Calculated properties

[RPBE] Ti5VIr6 (Immm, #71), (1 2 3)-oriented surface: RPBE-calculated hydrogen adsorption energy ΔE_H* = -0.62 eV, RPBE adsorption energy of OH = -1.14 eV, DFT-RPBE adsorption energy of atomic hydrogen minus that of OH = 0.52 eV
[RPBE] Ca2NiIrO6 (P21/c, #14), (0 1 0)-oriented surface: RPBE-calculated hydrogen adsorption energy ΔE_H* = -1.40 eV
[RPBE] Hf6BeBi2 (P-62m, #189), (10-10)-oriented surface: RPBE-calculated hydrogen adsorption energy ΔE_H* = -1.13 eV
[RPBE] PrNiGe (Pnma), (101) surface: RPBE-calculated hydrogen adsorption energy ΔE_H* = -0.59 eV, RPBE adsorption energy of CO = -1.705 eV, DFT-RPBE adsorption energy of atomic hydrogen minus that of CO = 1.12 eV
[RPBE] WPd4 (R-3m), (0001) surface: RPBE-calculated hydrogen adsorption energy ΔE_H* = -0.42 eV, RPBE-calculated sulfur adsorption energy ΔE_S* = -1.103 eV, hydrogen adsorption energy minus sulfur adsorption energy calculated with the RPBE functional = 0.68 eV
[RPBE] A15 Nb3Sb: RPBE-calculated hydrogen adsorption energy ΔE_H* = -0.80 eV
[RPBE] Ti2CS (P63/mmc), (0001) surface: RPBE-calculated hydrogen adsorption energy ΔE_H* = -0.77 eV, RPBE adsorption energy of OH = -1.89 eV, DFT-RPBE adsorption energy of atomic hydrogen minus that of OH = 1.12 eV
[RPBE] tetragonal AgInSe2, (1 0 2)-oriented surface (remark: relaxed again to a volume 10% larger than its try's): RPBE-calculated hydrogen adsorption energy ΔE_H* = 0.34 eV
[RPBE] LaNi3In2 (P-62m), (10-10) surface: RPBE-calculated hydrogen adsorption energy ΔE_H* = -0.34 eV
[RPBE] Ni7Si3 (C2/m): RPBE-calculated hydrogen adsorption energy ΔE_H* = -0.57 eV
[RPBE] Ni21B6Sb2 (Fm-3m, #225), (1 0 0)-oriented surface: RPBE-calculated hydrogen adsorption energy ΔE_H* = -0.49 eV, RPBE adsorption energy of CH3 = 0.64 eV, DFT-RPBE adsorption energy of atomic hydrogen minus that of CH3 = -1.13 eV
[RPBE] ordered Ta0.5Nb0.5S2 (Pm, #6), (0 0 1)-oriented surface: RPBE-calculated hydrogen adsorption energy ΔE_H* = 0.08 eV
[RPBE] AlMo4S8 (F-43m), (110) surface: RPBE-calculated hydrogen adsorption energy ΔE_H* = -0.13 eV
[RPBE] ZrAl3-type Pd3Tl (I4/mmm, #139), (1 1 4)-oriented surface: RPBE-calculated hydrogen adsorption energy ΔE_H* = -0.41 eV, RPBE adsorption energy of OH = 0.80 eV, DFT-RPBE adsorption energy of atomic hydrogen minus that of OH = -1.21 eV
[RPBE] Ag2MgGeS4 (Pc), (010) surface: RPBE-calculated hydrogen adsorption energy ΔE_H* = 0.88 eV
[RPBE] Mg17Al11Si (Cm, #8): RPBE-calculated hydrogen adsorption energy ΔE_H* = -0.12 eV, RPBE-calculated oxygen adsorption energy ΔE_O* = -1.81 eV, hydrogen adsorption energy minus oxygen adsorption energy calculated with the RPBE functional = 1.69 eV
[RPBE] Sc12Cu5Sn (Immm, #71), (0 1 0)-oriented surface: RPBE-calculated hydrogen adsorption energy ΔE_H* = -1.13 eV
[RPBE] Y3Ir3Al (Cmcm, #63), (0 2 1)-oriented surface, slab: large: RPBE-calculated hydrogen adsorption energy ΔE_H* = -0.70 eV, RPBE adsorption energy of CO = -1.95 eV, DFT-RPBE adsorption energy of atomic hydrogen minus that of CO = 1.25 eV
[RPBE] FeNi7 (Fm-3m, #225), (1 1 1)-oriented surface: RPBE-calculated hydrogen adsorption energy ΔE_H* = -0.45 eV, RPBE-calculated oxygen adsorption energy ΔE_O* = 0.08 eV, hydrogen adsorption energy minus oxygen adsorption energy calculated with the RPBE functional = -0.53 eV
[RPBE] BaCu2Ge (P63/mmc, #194), (0001)-oriented surface, slab: large: RPBE-calculated hydrogen adsorption energy ΔE_H* = -0.50 eV, RPBE-calculated sulfur adsorption energy ΔE_S* = -2.32 eV, hydrogen adsorption energy minus sulfur adsorption energy calculated with the RPBE functional = 1.81 eV
[RPBE] NbNi4Rh (F-43m), (111) surface: RPBE-calculated hydrogen adsorption energy ΔE_H* = -0.57 eV, RPBE-calculated sulfur adsorption energy ΔE_S* = -2.33 eV, hydrogen adsorption energy minus sulfur adsorption energy calculated with the RPBE functional = 1.76 eV
[RPBE] RhSn2 (Cmce), (111) surface: RPBE-calculated hydrogen adsorption energy ΔE_H* = -0.03 eV, RPBE adsorption energy of CO = -0.988 eV, DFT-RPBE adsorption energy of atomic hydrogen minus that of CO = 0.96 eV
[RPBE] KAg9Zn2 (I41/amd), (210) surface (remark: relaxed again to a volume 10% larger than its try's): RPBE-calculated hydrogen adsorption energy ΔE_H* = 0.153 eV, RPBE adsorption energy of CO = -0.06 eV, DFT-RPBE adsorption energy of atomic hydrogen minus that of CO = 0.21 eV
[RPBE] V2Rh5Ge (Cmmm, #65), (2 2 1)-oriented surface, slab: large: RPBE-calculated hydrogen adsorption energy ΔE_H* = -0.57 eV, RPBE-calculated nitrogen adsorption energy ΔE_N* = -0.58 eV, hydrogen adsorption energy minus nitrogen adsorption energy calculated with the RPBE functional = 0.015 eV